First-principles data

rhombohedral Ni2CoSc4 (R-3m) | r²SCAN | density: 4.86 g/cm3 | formation energy with respect to competing phases: 55 meV per atom | cohesion energy: 4.62 eV per atom | DOS(EF): 0.50 per eV per atom
monoclinic MnSb4O12 (P2), temperature: 300 | HSE06 (remark: without scattering by spins) | κph at 300 K along the most thermally conductive direction, from the BTE at the HSE06 level: 7.05 W/(m K) | average isotopically pure lattice thermal conductivity at 300 K (BTE, HSE06): 5.23 W/(m K) | phonon thermal conductivity along a at 300 K from the BTE with HSE06 force constants: 5.04 W/(m K) | lattice thermal conductivity κb at 300 K from HSE06 BTE calculations: 3.59 W/(m K) | HSE06 κph(300 K) along the crystallographic c axis from the Peierls–Boltzmann equation: 7.02 W/(m K)
cubic SrNaB12(100) surface (Fm-3m) | r²SCAN | E_surf: 2.19 J/m²
karrooite (MgTi2O5) (Cmcm) | HSE06, on the structure from r2SCAN+rVV10, of the electrons alone, at long wavelengths | birefringence at the HSE06 level: 0.108 | HSE06 refractive index: 2.073; vs experiment: refractive index = 2.19 (at 589 nm, middle principal value)
tetragonal AgTbTe2 (P-42_1m) | r2SCANh (remark: 4f levels left out) | computed lowest direct bandgap: 1.61 eV | bandgap calculated with spin–orbit coupling (SOC): 1.51 eV
orthorhombic ZnLa2O4 (Cmce) | r²SCAN | shear elastic modulus: 63 GPa | E: 163 GPa
cubic NbTl3S4 (I-43m) | HSE06 | computed lowest direct bandgap: 3.13 eV; vs experiment: band gap = 2.58 eV
tetragonal Ga7PdPr2(103) surface (P-4m2) | GGA-PBEsol | E_surf: 0.99 J/m²
LiCaMgSiN3 (C2/m) | r²SCAN | K0: 110 GPa
mu-Nb6Co7 (R-3m), (10-11) surface | r2SCAN+rVV10 | E_surf: 3.04 J/m²
monoclinic Cu2SiTe3 (Cc) | r2SCAN+rVV10 | r2SCAN-BTE κl ∥ a at 300 K: 7.23 W/(m K) | κph(300 K) parallel to b from the Peierls–Boltzmann equation at the r²SCAN level: 6.78 W/(m K) | c-axis κ_lat at 300 K from first-principles Boltzmann transport (r²SCAN): 7.03 W/(m K) | phonon mean-free-path at a normalised accumulated thermal conductivity of 0.5 at 300 K (Peierls–Boltzmann equation, r²SCAN): 152.4 nm | isotopically pure average lattice thermal conductivity at 300 K (r2SCAN, BTE): 7.10 W/(m K) | four-phonon scattering fraction for heat-carrying modes at 300 K from the Boltzmann transport equation with r2SCAN: 12.7 %
tetragonal ordered MgSe0.5S0.5 (P-4m2) | r²SCAN | shear elastic modulus: 19 GPa | E: 52 GPa
Zr3S (Cmcm) | r²SCAN | density: 6.49 g/cm3 | formation energy with respect to competing phases: 28 meV per atom | cohesion energy: 5.92 eV per atom | DOS(EF): 0.50 per eV per atom
chalcopyrite ZnSnP2 (I-42d) | r2SCAN's harmonic phonons | zero-point correction to Eg from r2SCAN phonons, excluding lattice expansion: -50 meV | band gap renormalization at 300 K (fixed lattice, r2SCAN phonons): -110 meV
anticotunnite sodium sulfide(011) surface | r2SCAN+rVV10 | E_surf: 0.49 J/m²
orthorhombic Cu4Ca3Si4(411) surface (Immm) | r²SCAN | E_surf: 0.97 J/m²
hexagonal actinium nitride(0001) surface (P6_3mc) | r2SCAN+rVV10 (remark: may be polar) | E_surf: 0.92 J/m²
tetragonal Al2MgTe4 (I-4) | AMSET without the carriers' screening of phonons (r2SCAN's bands fitted to HSE06's, with spin-orbit coupling) | AMSET electron drift mobility at T = 300 K: 90 cm²/(V s) | n-type PF_max at 300 K calculated with AMSET: 13.9 μW/(cm K²) | AMSET thermopower at n = 10¹⁹ cm⁻³ and T = 300 K: -307 μV K⁻¹ | peak n-type ZT at 300 K with an assumed lattice thermal conductivity: 0.30 | AMSET-calculated n-type mobility at 300 K along the axis with the second-highest mobility: 79 cm²/(V s) | polar optical phonon scattering rate of electrons in the pure crystal at 300 K: 33.5 per ps
cubic Co6Hf2B (Fm-3m) | r²SCAN | E_f: -0.29 eV per atom
tetragonal Si2BP(001) surface (I-42d) | r²SCAN (remark: may be polar) | E_surf: 1.74 J/m²
CsCl-type cesium auride(321) surface (Pm-3m) | r²SCAN | E_surf: 0.19 J/m²
LiTiO2 (Fd-3m) | r²SCAN | mean absorption cross section per unit volume of a small sphere in water at wavelengths from 700 to 1350 nm: 22.93 μm² per μm³ | mean absorption cross section per unit volume of a small sphere in water at wavelengths from 400 to 700 nm: 15.5 μm² per μm³
monoclinic PdTb3Ge3 (C2/m) | r²SCAN | E_f: -1.02 eV per atom
orthorhombic Ga2Na2GeS6 (Fdd2) | AMSET without the carriers' screening of phonons (r2SCAN's bands fitted to HSE06's, with spin-orbit coupling) | AMSET electron drift mobility at T = 600 K: 8 cm²/(V s) | n-type PF_max at 600 K calculated with AMSET: 1.1 μW/(cm K²) | AMSET thermopower at n = 10¹⁹ cm⁻³ and T = 600 K: -282 μV K⁻¹ | peak n-type ZT at 600 K with an assumed lattice thermal conductivity: 0.07 | AMSET-calculated n-type mobility at 600 K along the axis with the second-highest mobility: 9 cm²/(V s) | polar optical phonon scattering rate of electrons in the pure crystal at 600 K: 285.7 per ps